Computed values

When phosphorus substituting for nitrogen (site 3 of 5) in ordered YSc1.5In1.5N4 in C2/m (substitution level 1/16) is calculated with r²SCAN+D3(BJ), the calculated widest band gap in the vicinity of the Fermi level is 1.264 eV and the calculated HOMO-LUMO gap is 1.264 eV.